We ran HSE06 on a pair made of substitutional Lu on the Hf site and the O vacancy in monoclinic hafnium(IV) oxide [P21/c, #14] (0 charge state, spin-1/2, at the O site with 3 Hf neighbors at an average distance of 2.08 Å, near-C1 symmetry) and found that its total hafnium spin population is 0.52 electrons, its total lutetium spin population is 0.15 electrons and its total oxygen spin population is 0.33 electrons.